Calculated properties

When Ra4Mg4SbP3H4 [P3m1, trigonal] is calculated with DFT-HSE06 (remark: doubtful), the hole mass (harmonic mean over directions) is 0.971 m_e.
When InAl4Sb5 [Imm2] is calculated with DFT-r2SCAN, the hole mass (harmonic mean over directions) is 0.201 m_e and the median energy of the optical transitions is 3.812 eV.